Simulation summary

[r2SCAN] Heusler MgNi2In: crystallographic density Dx = 7.44 g/cm³, E_coh = 3.54 eV atom⁻¹, total DOS at the Fermi energy = 0.569 per eV per atom
[PBE+U] SrCrF4 (I4/mcm) (remark: without LO-TO splitting): ω_max(Γ) = 448 cm^-1
[r²SCANh] NaAl3P2Se2 (P-4m2): net spin moment = 0.0 Bohr magnetons per atom
[HSE06] Rb2CuInI6 (I4): computed bandgap energy = 0.8 eV
[PBE0] Cs2NaTlH6 (Fm-3m): computed Eg (direct) = 2.19 eV, crystallographic density Dx = 4.67 g/cm³
[r2SCAN] W2Mn3B5 (Amm2): volume = 9 Å3/atom
[vdW-DF3-opt2] ScOBr (Pmmn): net spin moment = 0.0 Bohr magnetons per atom
[B3LYP] FeS2O6F2 (C2): E_f = -1.5 eV atom⁻¹